Computed values

the PdZrAs2 (100) surface in P4/nmm (5.8 Å film) was studied in MGGAC, where its work function equals 4.65 eV.